NbTe5 (Cmcm), Sb incorporated on the Nb sublattice, substituted fraction x = 1/6 / optB88-vdW / DOS near E_F (about ±0.4 eV): 0.426 states/eV per atom
ZrTi2Al5 (C2/m), neutral Al-on-Ti antisite, 32-atom cell / hybrid DFT (HSE06) / DOS near E_F (about ±0.4 eV): 0.333 states/eV per atom
W2RuPt (I4/mmm), (100) surface, 3.9 Å film / DFT (r2SCAN) / surface energy per unit area: 3.2 J/m2
PtV2Te6, Sb incorporated on the Te sublattice (next to 1 Pt and 2 V) in a sheet, substituted fraction x = 1/18 / DFT (r2SCAN) / DOS near E_F (about ±0.4 eV): 0.451 states/eV per atom / spin polarization around the Fermi energy: 38.69 % / maximum spin magnetic moment on a single atom: 1.976 Bohr magnetons
RuZn4Cd2 (I4/mmm) / hybrid DFT (HSE06) / calculated electronic band gap: 0.0 eV
AgCuAl (P2_1/m) / vdW-DF-C09 / heat of formation: -0.1 eV atom⁻¹
SrLa3Al8 (Cm), neutral native La interstitial, 36-atom supercell, referenced to the pure elements / hybrid DFT (HSE06) (remark: doubtful: it includes the strain energy of another functional's geometry) / defect formation enthalpy ΔH_f: 5.3 eV
Mn3Fe4 (100) surface (I4mm), 3.7 Å slab / DFT (PBEsol) (remark: doubtful) / net spin moment: 2.1 Bohr magnetons per atom
Rb2CdSbH (010) surface (P2_1/m), 7.1 Å slab / HISS+SOC / calculated electronic band gap: 1.6 eV
2H ε-GaSe / rVV10 / unit cell dimension a: 3.847 Å / c lattice constant: 16.00 Å [experimental value: a = 3.75, c = 15.9 Å (ε)]
Cs2AgCuO4 (Amm2), (010) surface, 5.2 Å film / hybrid DFT (HSE06) / CBM depth below vacuum: 1.2 eV
ordered Ta1.5Nb1.5B4 (P-1) / vdW-DF2 / DOS near E_F (about ±0.4 eV): 0.293 states/eV per atom
Co2Pt2Ni3 (I4/mmm) / PET-OMat-S (machine-learned potential) / compression modulus: 210 GPa
Ir2NiO6 (001) surface (P4_2/mnm), 13.9 Å slab / DFT (r2SCAN) (remark: doubtful) / work function Φ: 5.7 eV
Pd6Au5Al (Immm), neutral Pd vacancy (next to 1 Al, 7 Au and 5 Pd), 24-atom cell, from the pure elements / hybrid DFT (HSE06) (remark: doubtful: it includes the strain energy of another functional's geometry) / defect formation enthalpy ΔH_f: 1.2 eV
RbLi2InCl6 (R-3) / HISS / calculated largest energy gap near the Fermi level: 6.113 eV / calculated gap between the highest occupied and lowest unoccupied levels: 6.113 eV